Computed values

[r2SCAN + defect scattering theory] hexagonal Al₅W (P6₃22) (remark: not checked against measurements; only the initial slope, as a whole at.% may add far less): ρ0 per at.% excess Al (dilute limit, Al_W antisites) = 111 μΩ-cm
[PBEsol + defect scattering theory] tetragonal Al₃Nb (I4/mmm), D022 structure (remark: not checked against measurements; only the initial slope, as a whole at.% may add far less): vacancy resistivity per at.% of Al in excess of stoichiometry, dilute limit, for vacant Nb sites = 126 μΩ-cm